Calculated properties

Q: What does SevenNet-l3i5 (machine-learned potential) give for HfTiO4 (P-4m2)?
A: The atomic volume is 10.7 Å³/atom.

Q: What does HSE06 give for BaLaMnRuO6 (I-4)?
A: The maximum atom-resolved spin moment is 3.732 μB.

Task: estimate the PET-OMat-S (machine-learned potential) result for Ca8Sn3GeP8 (P1).
Answer: bulk elastic modulus 39 GPa

Task: estimate the HSE06 result for BaSrAg2Au2Sn2Se8 (P2) (-2% isotropic strain within the (001) plane).
Answer: theoretical E_gap 1.39 eV

Task: estimate the HSE06 result for Ga2AsTe (P63/mmc) (remark: without LO-TO splitting).
Answer: highest Γ-point phonon frequency 190 cm⁻¹

Task: estimate the PET-OMat-S (machine-learned potential) result for Fe6IrGa (R-3m) (remark: without LO-TO splitting).
Answer: highest Γ-point phonon frequency 259 cm⁻¹

Q: What does HSE12 give for ZrCu4Ga (F-43m) (remark: without LO-TO splitting)?
A: The highest Γ-point phonon frequency is 325 cm⁻¹.

Q: What does SCAN give for GaBN2 (P3m1) (+2% isotropic strain within the (0001) plane)?
A: The harmonic mean of the directional hole effective masses is 0.633 m_0, the E_strained − E_unstrained is 10.54 meV atom⁻¹ and the average in-plane stress (σ_xx + σ_yy)/2 (tensile > 0) is 9.641 GPa.

Task: estimate the HSE06 result for TaIr3Al2 (P4/mmm) (at a pressure of 20 GPa).
Answer: atomic volume 13.2 Å³/atom

Task: estimate the PET-OMat-S (machine-learned potential) result for Fe2Co5Ni (I4/mmm).
Answer: atomic volume 11.0 Å³/atom

Task: estimate the SevenNet-l3i5 (machine-learned potential) result for Fe3Sn2 (R-3m) (at a pressure of 4.5 GPa).
Answer: atomic volume 15.6 Å³/atom

Q: What does SCAN give for C4H12Cl2PtS2 (P21/c) (at a pressure of 1 GPa)?
A: The theoretical minimum direct band gap is 3.048 eV.